Calculated properties

Ta2Ni3Zn (space group P63/mmc) by SevenNet-0 (machine-learned potential) => lowest Γ-point phonon frequency excluding acoustic modes (imaginary reported as negative) -40.63 cm⁻¹
MnRh3Pt (space group P2_1/m, No. 11) by PET-OMat-S (machine-learned potential) (remark: not the ground state) => lowest Γ-point phonon frequency excluding acoustic modes (imaginary reported as negative) 115.3 cm⁻¹
barium chromate (BaCrO4) (space group I4_1/amd, No. 141) by AM05 => lowest Γ-point phonon frequency excluding acoustic modes (imaginary reported as negative) 58.20 cm⁻¹
Pd3AuCu (space group C2/c, No. 15) by SevenNet-0 (machine-learned potential) => lowest Γ-point phonon frequency excluding acoustic modes (imaginary reported as negative) 36.44 cm⁻¹
CdPbO3 (space group R-3, No. 148) by PBEsol => lowest Γ-point phonon frequency excluding acoustic modes (imaginary reported as negative) 86.15 cm⁻¹
Ca2AlTaO6 (space group P21/c) by PBEsol => lowest Γ-point phonon frequency excluding acoustic modes (imaginary reported as negative) 103.3 cm⁻¹
Fe2Ir3Zn (space group P4/mmm, No. 123) by PET-OMat-S (machine-learned potential) => lowest Γ-point phonon frequency excluding acoustic modes (imaginary reported as negative) 73.09 cm⁻¹
MAX-phase Zr2GaC by SevenNet-0 (machine-learned potential) => lowest Γ-point phonon frequency excluding acoustic modes (imaginary reported as negative) 48.34 cm⁻¹
MoNi2 (space group Cmcm, No. 63) by PBEsol => lowest Γ-point phonon frequency excluding acoustic modes (imaginary reported as negative) 153.3 cm⁻¹
Hf3Co2Cu (space group P4/mmm, No. 123) by PBEsol => lowest Γ-point phonon frequency excluding acoustic modes (imaginary reported as negative) 49.79 cm⁻¹
Na2AgCl3 (space group I4/mmm) by PET-MAD-S 1.6 (machine-learned potential) => lowest Γ-point phonon frequency excluding acoustic modes (imaginary reported as negative) 47.99 cm⁻¹
Hf2TaNbO8 (space group Cmm2) by SevenNet-l3i5 (machine-learned potential) => lowest Γ-point phonon frequency excluding acoustic modes (imaginary reported as negative) 68.15 cm⁻¹
MgCd3S2Se2 (space group R3m, No. 160) by MACE-MPA-0 (machine-learned potential) => lowest Γ-point phonon frequency excluding acoustic modes (imaginary reported as negative) 26.31 cm⁻¹
Rb2CaZn2S4 (space group C2/m, No. 12) by PET-OMat-S (machine-learned potential) => lowest Γ-point phonon frequency excluding acoustic modes (imaginary reported as negative) 50.69 cm⁻¹
LaCoBN (space group P4/nmm, No. 129) by PBEsol => lowest Γ-point phonon frequency excluding acoustic modes (imaginary reported as negative) 112.7 cm⁻¹
BaNiSb (space group P2_13, No. 198) by MACE-MPA-0 (machine-learned potential) => lowest Γ-point phonon frequency excluding acoustic modes (imaginary reported as negative) 39.28 cm⁻¹
Hf3ZrIn3 (space group P6_3/m, No. 176) by MACE-MPA-0 (machine-learned potential) => lowest Γ-point phonon frequency excluding acoustic modes (imaginary reported as negative) 48.74 cm⁻¹
CaVAs2O8 (space group C2/m, No. 12) by PBEsol => lowest Γ-point phonon frequency excluding acoustic modes (imaginary reported as negative) 13.14 cm⁻¹
ZrW4Mo5 (space group P4/mmm, No. 123) by PET-MAD-S 1.6 (machine-learned potential) => lowest Γ-point phonon frequency excluding acoustic modes (imaginary reported as negative) 46.97 cm⁻¹
MgNiN (space group P4/mmm) by PET-OMat-S (machine-learned potential) => lowest Γ-point phonon frequency excluding acoustic modes (imaginary reported as negative) 206.9 cm⁻¹
WPtCu (space group P4/nmm, No. 129) by PET-OMat-S (machine-learned potential) => lowest Γ-point phonon frequency excluding acoustic modes (imaginary reported as negative) 43.84 cm⁻¹
V4Pd5 (space group I4/mmm) by MACE-MPA-0 (machine-learned potential) => lowest Γ-point phonon frequency excluding acoustic modes (imaginary reported as negative) 59.28 cm⁻¹
V2CdCl6 (space group C2/m, No. 12) by rVV10 (remark: not the ground state) => lowest Γ-point phonon frequency excluding acoustic modes (imaginary reported as negative) 45.24 cm⁻¹
Rb2PoCl6 (space group I4/m, No. 87) by PBEsol => lowest Γ-point phonon frequency excluding acoustic modes (imaginary reported as negative) 23.68 cm⁻¹, mean electronic dielectric constant ε_∞ 3.248, static refractive index n(0) averaged over directions 1.802, double refraction (n_e − n_o) -0.003